## reaction Ti(CH3)2Cp2* → Ti(CH3)Cp2* + CH3* on Si-terminated C54-TiSi2(111) precovered with 7.7 CH3 per nm², in-plane cell area 1.82 nm²
rev-vdW-DF2 results
remark: the surface itself rearranges
d_TS(Ti-C), breaking bond: 2.42 angstrom
TS imaginary mode frequency with a frozen slab (absolute value): 473 cm⁻¹
Bader charge on the adsorbate in the transition state (net): -0.06 e
zero-point energy correction to the forward activation energy: 0.00 eV